First-principles data

4H-silicon carbide, vanadium at the C position, polytype 4H, cubic-like (k) C position, uncharged, 3 unpaired e⁻, V displaced on relaxation to an interstitial-like position next to the vacated site, 1E20 defects/cm3, directional mean
functional: PBEsol (partly with r²SCAN force constants) + T-matrix and Boltzmann transport
remark: the same calculation in r2SCAN missed its lab check; leaves out scattering by the defect's spin or reorientation; from a small supercell, whose images affect the defect strongly
decrease in the lattice contribution to the thermal conductivity at 300 K: 64 %
added lattice thermal resistivity Δ(1/κ_L) at 300 K: 4.1 m K/kW